Simulation summary

bare Co(0001) vs. a-SiO₂ (4.1 OH/nm²), initial uptake of bis(ethylbenzene)molybdenum with no inhibitor, gas-phase precursor at a pressure of 10 Pa by transition-state theory on rev-vdW-DF2//r²SCAN+rVV10 (no better than guessing on published processes) (remark: this method missed its lab check on sticking probabilities; first steps on ideal surfaces, not a film's selectivity; one patch of a glass that a learned potential made; the limits are for a further step that takes 1 s or no time; the slab has a lower form; this approach missed its lab check on selectivity; uptake on Co(0001) may be too high; uptake on SiO2 is rough) → lower limit of the common logarithm of the Co(0001)-to-SiO₂ uptake-rate ratio at 150 °C 6.5, lower limit of the common logarithm of the Co(0001)-to-SiO₂ uptake-rate ratio at 250 °C 6.4, lower limit of the common logarithm of the Co(0001)-to-SiO₂ uptake-rate ratio at 350 °C 6.3, upper estimate of log10 of the uptake rate on Co(0001) relative to SiO₂ at 150 °C 8.9, upper estimate of log10 of the uptake rate on Co(0001) relative to SiO₂ at 250 °C 10.9, upper estimate of log10 of the uptake rate on Co(0001) relative to SiO₂ at 350 °C 12.3